Computed values

r2SCANh gives CuMn2InS4 (I-42m) (with the lattice vectors of CuMn2InSe4) a calculated smallest direct gap of 1.796 eV and a largest spin moment on one atom of 4.557 μB.